Crystal  Symmetry  Case  Functional  Remark  E_form [eV]
TaMo4N5  Amm2  Vac_N^{×} (site 2 of 5), 50-atom cell, from the pure elements  DFT-PBEsol  -  0.49
SrLaIr  P3m1  La_i^{×}, 27-atom cell, from the pure elements  vdW-DF-cx  doubtful: it includes the strain energy of another functional's geometry  0.21
ordered Hf0.8Zr0.2Se1.2Te0.8  P3m1  Vac_Te^{×} (site 3 of 4), 45-atom cell, from the pure elements  DFT-PBEsol  doubtful: it includes the strain energy of another functional's geometry  2.18
Ta2AlC  R3m  H_i^{×}, 28-atom cell, from the pure elements  SevenNet-l3i5 (machine-learned potential)  -  -0.33
Cd2Zn4S5Se  Cm  neutral Cd interstitial, 36-atom cell, from the pure elements  rev-vdW-DF2  doubtful: it includes the strain energy of another functional's geometry  3.01
MoFeNi14  P4/mmm  neutral Ni vacancy (site 1 of 5), 32-atom cell, from the pure elements  DFT (r2SCAN)  -  1.22
In7As5Sb2  I-4m2  As_Sb^{×}, 28-atom cell, from the pure elements  DFT-PBEsol  -  -0.30
Mg3In2SnO8  Cm  Vac_Mg^{×} (site 1 of 3), 28-atom cell, from the pure elements  r2SCAN+D3(BJ)-ATM  -  9.11
Zr8N7  C2/m  N_i^{×}, 30-atom cell, Zr-rich  DFT-PBEsol  -  0.75
C14 Be2W  P63/mmc  neutral W vacancy, 36-atom cell, Be-rich  PET-OMAD-S (machine-learned potential)  -  3.01
ordered LaZn2In0.5Ga1.5  P-4m2  Vac_Zn^{×} (site 1 of 3), 30-atom cell, from the pure elements  PET-OMat-S (machine-learned potential)  -  1.27
Ir3PtGa4  P4/mmm  Ga_Pt^{×}, 32-atom cell, from the pure elements  DFT-PBEsol  -  1.88